Calculated properties

r²SCAN predicts that Ge2Te3 in P1 has a density of 4.61 g/cm³, an energy above competing phases of -13 meV/atom and a cohesive energy of 2.98 eV/atom.